Na2BeSiSe4 (C2/c) was studied in DFT-r2SCAN, where its electron effective mass for density of states calculations equals 1.00 m_0, its hole density-of-states effective mass equals 1.94 m_0, its smallest splitting between the lowest and next conduction bands near the conduction band minimum equals 0.00 eV, its lightest principal electron mass equals 0.41 m_0, its effective electron mass mn* in the direction of largest mass equals 2.72 m_0 and its abs(Ec↑ − Ec↓) equals 0.00 eV.
AlAsGeO6 (P1, #1) was studied in r2SCAN+rVV10, where its electron effective mass for density of states calculations equals 0.48 m_0, its hole density-of-states effective mass equals 8.51 m_0, its smallest splitting between the lowest and next conduction bands near the conduction band minimum equals 3.43 eV, its lightest principal electron mass equals 0.46 m_0, its effective electron mass mn* in the direction of largest mass equals 0.56 m_0 and its abs(Ec↑ − Ec↓) equals 0.00 eV.
Ba2MoO6Pb (P2_1/c, #14) was studied in r2SCAN+rVV10, where its electron effective mass for density of states calculations equals 0.80 m_0, its hole density-of-states effective mass equals 0.88 m_0, its smallest splitting between the lowest and next conduction bands near the conduction band minimum equals 0.07 eV, its lightest principal electron mass equals 0.54 m_0, its effective electron mass mn* in the direction of largest mass equals 1.18 m_0 and its abs(Ec↑ − Ec↓) equals 0.00 eV.
Within r2SCAN+rVV10, F3H2LiMg2O2 (P3m1, #156) is found to have an electron effective mass for density of states calculations of 0.93 m_0, a hole density-of-states effective mass of 8.92 m_0, a smallest splitting between the lowest and next conduction bands near the conduction band minimum of 1.25 eV, a lightest principal electron mass of 0.73 m_0, an effective electron mass mn* in the direction of largest mass of 1.95 m_0 and an abs(Ec↑ − Ec↓) of 0.00 eV.
Al2As3In (Cmc2_1, #36) was studied in r2SCAN, without spin-orbit coupling, at 300 K, where its electron effective mass for density of states calculations equals 0.22 m_0 and its hole density-of-states effective mass equals 1.13 m_0.
SbAsO5 (C2) was studied in r2SCAN+rVV10, where its electron effective mass for density of states calculations equals 0.29 m_0, its hole density-of-states effective mass equals 5.10 m_0, its smallest splitting between the lowest and next conduction bands near the conduction band minimum equals 2.95 eV, its lightest principal electron mass equals 0.28 m_0, its effective electron mass mn* in the direction of largest mass equals 0.32 m_0 and its abs(Ec↑ − Ec↓) equals 0.00 eV.
C5CaMg2Mn2N10 (C2/m, #12) was studied in r2SCAN+rVV10, where its electron effective mass for density of states calculations equals 2.01 m_0, its hole density-of-states effective mass equals 2.82 m_0, its smallest splitting between the lowest and next conduction bands near the conduction band minimum equals 0.13 eV, its lightest principal electron mass equals 0.97 m_0, its abs(Ec↑ − Ec↓) equals 0.00 eV and its energy separation to the next conduction band at the CBM equals 0.23 eV.